First-principles data

Formula; Symmetry; Theory; Formation energy referenced to the C2/m phases of Rb6ClBr5 and Rb6IBr5 [meV/atom]
Rb12IClBr10; C2/m; GGA-PBEsol; -0.285